First-principles data

We ran ωB97M-V/SMD//B3LYP-D4 with no outer waters on [GaCl(OH)(H2O)4]⁺ dissolved in water (octahedral, singlet) and found that its Wiberg bond order from Ga to Cl is 0.74, its Wiberg bond order from Ga to hydroxide is 0.65 and its Wiberg bond order from Ga to water is 0.33.